DFT results

Calculations on Zr2CuAl in P4/mmm, tetragonal with SOGGA (remark: without LO-TO splitting) yield a highest Γ-point phonon frequency of 303 cm⁻¹. With HISS, we obtain for PdPtSi2 in Pmc21, orthorhombic an average volume per atom of 15 A^3/atom. Calculations on ordered Hg0.5Cd0.5Se0.25Te0.75 in P3m1, trigonal with MACE-MPA-0 (machine-learned potential) yield a bulk elastic modulus of 35 GPa. With DFT (r2SCAN), we obtain for Ti3MoAl2 in Cmmm (+3% biaxial strain in the (100) plane) a first-shell Mo bond distance (max.) of 2.793 Å and a strain component in the direction normal to (100) of -1.877 %. With rev-vdW-DF2, we obtain for Nb2CSb MAX phase in P63/mmc, hexagonal a mean density of states in a window of roughly ±0.2 eV centred on E_F of 0.568 states/eV per atom. Calculations on C24H15F6O8PS8 in P-1, triclinic with PBEsol+D3(BJ) (remark: doubtful: it includes the strain energy of another functional's geometry) yield a heat of formation of -0.5 eV atom⁻¹. With DFT (r2SCAN), we obtain for ScNi2 in Fd-3m a mean density of states in a window of roughly ±0.2 eV centred on E_F of 0.675 states/eV per atom. With DFT (r2SCAN), we obtain for FeIr3 in Pm-3m, cubic (+2.25% [110] uniaxial strain) a magnetic moment of 0.0 μB per atom.